According to r2SCAN+rVV10, the (001) surface of nickel selenide (NiSe) [#129] has a surface formation energy of 0.29 J/m^2.
According to r2SCAN+rVV10, the (131) surface of SiO2 [Cmc21] (remark: may be polar) has a surface formation energy of 1.82 J/m^2. Experiment gives SiO2 (phase not stated) a mean surface energy of 0.2577 J/m² (powder, filler surface in air, sum of dispersion and polar components, gravimetric wetting measurement).
At the r²SCAN level, Mo5Zr3N3 [#123] shows an E_form of -1.05 eV/atom.
At the r²SCAN level, Co2Fe2ZrMg [#44] shows a bulk modulus B0 of 132 GPa.
According to the RPA on formation and cohesion (on r2SCAN's orbitals), Al2GaIr4 [#139] has a compound formation energy from RPA total energies of -0.61 eV/atom and a RPA cohesive energy of 6.06 eV/atom.
According to r²SCAN, Sn4Ta3Hf [#69] has an E_form of -0.17 eV/atom.
At the r²SCAN level, AuTa3Sr [#51] shows a cell volume per atom of 23.0 Å3/atom.
According to r2SCAN+rVV10, MoZrO5 [#14] has a calculated bandgap energy of 3.42 eV.
At the r²SCAN level, NbMg3O5 [#150] shows a density of 4.33 g cm⁻³, a formation energy ΔEcp relative to the most competing phases of 81 meV/atom and a cohesive energy of 5.72 eV/atom.
At the r2SCAN+rVV10 level, Sn3Se7 [#2] shows a density of 5.64 g cm⁻³, a formation energy ΔEcp relative to the most competing phases of 15 meV/atom, a cohesive energy of 3.32 eV/atom and an electronic density of states at the Fermi level N(EF) of 0.06 per eV per atom.
At the r²SCAN level, WAl2N4 [#227] shows a cell volume per atom of 10.1 Å3/atom.
According to r²SCAN, NbMg2N3 [#15] has a bulk modulus B0 of 155 GPa.
According to r²SCAN, HfSi6 [#65] has a cell volume per atom of 18.5 Å3/atom.
At the r²SCAN level, Au5Cr [#164] shows a magnetization M of 0.76 Bohr magnetons per atom.
According to PBEsol, the AlRu3Cr2(10-13) surface [#164] has a surface formation energy of 2.81 J/m^2.
At the r²SCAN level, ZnNb [#123] shows a calculated bandgap energy of 0.00 eV.
At the r²SCAN level, Mn3Ac2O9 [#197] shows a density of 6.95 g cm⁻³, a formation energy ΔEcp relative to the most competing phases of -11 meV/atom and a cohesive energy of 5.71 eV/atom.
According to r²SCAN, the Co2FeB(001) surface [#62] has a surface formation energy of 2.66 J/m^2.
At the HSE06 level, CuHgO2 [C2/m] shows a calculated direct band gap of 2.53 eV, a density of 8.45 g cm⁻³ and a formation energy ΔEcp relative to the most competing phases of 20 meV/atom.
According to r2SCANh, TiP2Se6 [R3] has a calculated bandgap energy of 2.00 eV.
At the r²SCAN level, Ti2CN [#166] shows a density of 5.16 g cm⁻³, a formation energy ΔEcp relative to the most competing phases of 8 meV/atom, a cohesive energy of 6.94 eV/atom and an electronic density of states at the Fermi level N(EF) of 0.33 per eV per atom.
According to PBEsol, Mo9Ge [#12] has a magnetization M of 0.00 Bohr magnetons per atom.
At the r²SCAN level, RuSnBaO5 [#160] shows a density of 7.12 g cm⁻³.
According to r2SCAN+rVV10, GeSbAsSe5 [#4] has a magnetization M of 0.00 Bohr magnetons per atom.
At the r2SCAN+rVV10 level, cubic aluminum fluoride shows a magnetization M of 0.00 Bohr magnetons per atom.
At the r2SCAN+U level, VCuO4 [#74] (NSP calculation) shows a density of 4.54 g cm⁻³.
According to r²SCAN, PdPt2Au [P4/mmm] has a density of 18.31 g cm⁻³, a formation energy ΔEcp relative to the most competing phases of 81 meV/atom, a cohesive energy of 4.69 eV/atom and an electronic density of states at the Fermi level N(EF) of 1.20 per eV per atom.
According to r2SCAN+DMFT at 600 K with a fixed double counting, CrMoK2As2 [#174] (double counting: fixed, bands: r2scan, kelvin: 600) has a percentage of magnetic-ion-derived states at the poorer edge of the DMFT gap Eg, reported as 0 if Eg is zero or set by a wide band of 0.00 %.
At the r2SCAN+U+rVV10 level, Cu2O5Se [#92] shows a maximum local moment m_max of 0.69 μ_B, a magnetization of 0.00 T and a magnetic energy difference ΔE = E_other − EFM (lowest-energy other order) of -11 meV per magnetic atom.
According to r²SCAN, Ta3Mo2C4 [P-3m1] has a bulk modulus B0 of 308 GPa.
According to r2SCAN+DMFT at 600 K with a fixed double counting, Ga7FeMn2N10 [#115] (double counting: fixed, bands: r2scan, kelvin: 600) has a percentage of magnetic-ion-derived states at the poorer edge of the DMFT gap Eg, reported as 0 if Eg is zero or set by a wide band of 0.00 %.
At the r2SCAN+DMFT at 600 K with a fixed double counting level, Co2AlSi2 [P-3m1] (double counting: fixed, bands: r2scan, kelvin: 600) shows a percentage of magnetic-ion-derived states at the poorer edge of the DMFT gap Eg, reported as 0 if Eg is zero or set by a wide band of 0.00 %.